Within HSE, CaMgLi (space group I4mm) is found to have a calculated E<sub>g</sub> of 0.0 eV. Within HISS, orthorhombic BaGe<sub>2</sub>IrRu (space group F222, no. 22) is found to have a calculated E<sub>g</sub> of 0.0 eV. Within HSE, cubic CdLa<sub>3</sub>O (space group Pm-3m, no. 221) is found to have a calculated E<sub>g</sub> of 0.0 eV. Within HISS, monoclinic Ga<sub>2</sub>PtRh<sub>3</sub> (space group P2/m, no. 10) (+1% biaxial strain in the (001) plane) is found to have a calculated E<sub>g</sub> of 0.0 eV.